an isolated pair of neutral Li and Tl atoms, lowest electronic state found, head-on collision, by centre-of-mass energy; scalar-relativistic CCSD(T) (remark: not checked against measurements; lacks spin-orbit coupling, which matters here); classical turning point at 1 eV: 1.953 angstrom; classical turning point at 3 eV: 1.695 angstrom; classical turning point at 10 eV: 1.369 angstrom; classical turning point at 30 eV: 1.079 angstrom; classical turning point at 100 eV: 0.794 angstrom
single gas-phase pair of neutral Mo atoms, lowest state found, head-on (180° c.m. scattering), c.m. energies; scalar-relativistic MP2 (remark: not checked against measurements; less sure, as one determinant describes the pair poorly; far from CCSD(T), as second order isn't enough); classical turning point at 1 eV: 1.527 angstrom; classical turning point at 3 eV: 1.503 angstrom; classical turning point at 10 eV: 1.430 angstrom; classical turning point at 30 eV: 1.303 angstrom
Mg + P system (two neutral atoms in free space), lowest state found, head-on (180° c.m. scattering), c.m. energies; scalar-relativistic PBE0 (remark: not checked against measurements); classical turning point at 1000 eV: 0.3767 angstrom; classical turning point at 3000 eV: 0.2309 angstrom
B + W system (two neutral atoms in free space), lowest state found, head-on (180° c.m. scattering), c.m. energies; scalar-relativistic PBE0 (remark: not checked against measurements; lacks spin-orbit coupling, which matters here); classical turning point at 1 eV: 1.460 angstrom; classical turning point at 3 eV: 1.389 angstrom; classical turning point at 10 eV: 1.244 angstrom; classical turning point at 30 eV: 1.050 angstrom; classical turning point at 100 eV: 0.819 angstrom; classical turning point at 300 eV: 0.613 angstrom